DFT results

* Sr3Bi2Se6 (space group Cmcm): HSE06+D3 net magnetic moment μ 0.00 μB/atom